Computed values

AlInO<sub>3</sub> (No. 161) was studied in PBE, where its effective mass of electrons equals 0.29 mₑ.